First-principles data

r2SCAN predicts that the Ge$_2$LaMn$_2$(001) surface (I4/mmm) has a WF of 2.56 eV.
r2SCAN gives the As$_4$Ga$_2$MgSn(121) surface (I-4) a surface energy γ of 0.75 J/m².
r2SCAN predicts that B-type yttrium oxide has a crystal elongation from the Wulff construction of 1.033, a Wulff shape flatness of 1.27, a surface area fraction of the dominant form on the equilibrium crystal shape of 27 %, a weighted surface energy of the Wulff shape of 1.10 J/m², an E$_{form}$ (5 nm NP) of -3.710 eV per atom and a particle sphericity from the Wulff construction of 0.88. When it is measured, the mean surface energy is 2.78 J/m² (monoclinic, surface enthalpy).
r2SCAN gives In$_4$Pd$_4$Sr$_3$ (Immm) an enthalpy of formation of -0.70 eV per atom.